First-principles data

GeSe2 (amorphous), reaction Se-Se + HBr → Se-Br + H-Se of one molecule with one Se-Se bond, at one 2.36 Å bond picked as typical, with the attacked Se bonded to 1 Ge and 1 Se, and the leaving Se to 1 Se and 1 Ge at an angle of 101° to the bond, before the molecule comes; r2SCAN+rVV10 (remark: a learned potential made the glass); Bader charge of the attacked Se: -0.23 e; Bader charge of the leaving Se: -0.23 e
amorphous As2Se3, reaction Se-Se + HCl → Se-Cl + H-Se of one molecule with one Se-Se bond, at one 2.35 Å bond picked as typical, with the attacked Se bonded to 1 Se and 1 As, and the leaving Se to 1 Se and 1 As at an angle of 103° to the bond, before the molecule comes; r2SCAN+rVV10 (remark: a learned potential made the glass); Bader charge of the attacked Se: -0.16 e; Bader charge of the leaving Se: -0.16 e